When β-Ga2O3 (C2/m) with Pb on 4.17% of the Ga sites (1.6×10²¹ cm⁻³) (periodic array of neutral dopants, site beside 6 O, at the undoped r2SCAN lattice, site symmetry m, no spin-orbit coupling) is calculated with HSE06 on r2SCAN geometries (remark: not checked against measurements; another form is close in energy, and other methods may prefer it), the VBM shift upon doping, with host-core alignment is -0.010 eV, the Bloch character retained by the valence band edge is 89 %, the fraction of the valence band edge state on lead is 0.5 % and the valence band edge spin splitting (minority minus majority) is 0.042 eV. When CH$_3$OH* dissociation into CH$_3$O* + H* on the Rh(211) surface at an acac coverage of 1.7 nm⁻² (1.78 nm² cell, acac: acetylacetonate) is calculated with harmonic transition-state theory on optB88-vdW//rev-vdW-DF2 (remark: the same calculation in rev-vdW-DF2 missed its lab check on clean surfaces' barriers; the barrier may be too high, as the path starts above the reactants' lowest state), the log10(k$_1$/s⁻¹), forward step, T = 200 °C is 6.1, the log10(k$_1$/s⁻¹), forward step, T = 300 °C is 7.4, the log10(k$_1$/s⁻¹), forward step, T = 400 °C is 8.3 and the log₁₀(k_−1/s⁻¹), reverse step, per site with θ = 1 for each reacting adsorbate, T = 300 °C is 3.8. When interstitial Ga in Nb2N in P-31m is calculated with PBEsol on r2SCAN geometries (remark: not checked against measurements; it pushes an atom of N off its site), the Ga defect formation energy (reference: elemental bulk Ga) is 4.46 eV. When decohesion at a (111) layer of lead atoms substituting for iridium in iridium in Fm$\bar{3}$m, No. 225 (1 Pb per 4 primitive in-plane unit cells (planar density 3.91 × 10¹⁴ cm⁻²), electrically neutral cell, fracture plane between layers initially 2.22 Å apart) is calculated with r2SCAN+rVV10 on r2SCAN geometries (remark: the same calculation in r2SCAN missed its lab check), the change in relaxed work of separation per Pb atom (bulk-to-surface segregation energy, negative if embrittling) is -3.30 eV and the relative shift of the relaxed separation work from the pure-crystal value is -35.1 %. When an In atom (bonded to 5 O at 2.06 to 2.24 Å) in In-Ga-O in the amorphous phase (In:Ga at. ratio 1:1) (quenched sample no. 5, free of defects) is calculated with LAK on r2SCAN geometries (remark: such values missed their lab check, which had only other elements; a learned potential made the glass), the ¹¹⁵In nuclear quadrupole coupling constant (C_Q) is 223 MHz. We ran DD-RSH-CAM on $\mathrm{Te_{As}}$ in Al$_2$AsSb in P$\bar{4}$m2, No. 115 (chemically ordered alloy) (remark: a further charge may be stable; this method missed its lab check) and found that its highest thermodynamically stable charge state is 1 e and its minimum stable charge q$_{min}$ is 0.00 e. When a Cl atom (bonded to W; one of 2 alike) of intact adsorbed WO2Cl2 on α-cristobalite SiO2(101) with 4.9 single silanols per nm² (coverage 0.61 per nm²) is calculated with HSE06 ΔSCF on r2SCAN+rVV10 geometries (remark: not checked against measurements), the E$_B$(Cl 2p3/2) − E$_B$(Cl 2p3/2, Cl bonded to W in WO$_2$Cl$_2$ gas) is -1.21 eV. When one H2O molecule on free-standing monolayer h-BN with a triangular 16-atom hole (ten B and six N) whose 12 rim atoms are replaced by O (the relaxed defect's two sides differ, and one is called the upper, in its well within the opening) is calculated with HSE06-D3(BJ) on r2SCAN+rVV10 geometries, the calculated E$_g$ at Γ (112-atom periodic sheet) is 6.04 eV. When an H atom (of a hydroxyl; nearest O at 0.970 and 2.51 Å; its O has Ga at 1.95 Å (which has 3 O), Zn at 2.05 Å (4 O)) at interstitial H (charge -1; as a hydroxyl; nearest metals Ga at 2.5 Å, Zn at 2.6 Å, Zn at 2.7 Å, Ga at 2.7 Å and Ga at 3.6 Å) in Ga-Zn-O in the amorphous phase (Ga:Zn at. ratio 1:1) is calculated with r²SCAN (remark: such values missed their lab check, which had only other elements; a learned potential made the glass; metals trap two of the electrons; includes a lasting rearrangement of the glass), the ²H NMR quadrupolar coupling parameter C_Q is 0.290 MHz and the η (EFG) is 0.04. We ran r2SCAN+rVV10 on r2SCAN geometries on the recoil ejection of SiBr from the surface of initially clean Si(100)-p(2×2) (asymmetric dimers) with 6.8 Br/nm² added (recoil group: whole SiBr, direction: outward normal, Si-Si bonds to surface: 3, depth of group's Si below highest atom: 2.10 Å, cell: 1.18 nm², temperature: 0 K) (remark: the same calculation in r2SCAN missed its lab check on differences between elements' cohesive energies) and found that its energy cost of removing a neutral SiBr group with both fragment and surface held rigid is 6.52 eV. When a C atom (in C2H6GaO; bonded to 3 H and C) of the adsorbed product of the step O-GaEt2* + H2O → O-GaEt(OH)* + C2H6 (earlier: GaEt3 binds at O-H and loses Et as C2H6) on amorphous InGaZnO4 with 6.9 OH per nm² (coverage 0.86 per nm²) is calculated with r2SCAN+rVV10 (remark: one small patch, and a learned potential made the glass; the surface is metastable, as it has a lower form; the product may have lower forms), the height above the topmost non-hydrogen atom of the adsorbate-free surface is 3.2 Å. When the reaction 2 Ru(Me-amd)2(CO)2(g) + 3 SiH3CH3(g) → Ru2Si3(s) + 4 CH3NCCH2(g) + 3/2 C2H2(g) + 4 HCN(g) + 4 CO(g) + 27/2 H2(g) (Me-amd: N,N'-dimethylacetamidinate) is calculated with r2SCAN+rVV10//rev-vdW-DF2 (remark: this method missed its lab check, putting depositions too far uphill), the reaction energy (electronic) is 22.46 eV, the ΔG at 200 °C with each gas at 1 bar is 5.20 eV, the ΔG at 300 °C with each gas at 1 bar is 2.22 eV and the ΔG at 400 °C with each gas at 1 bar is -0.78 eV.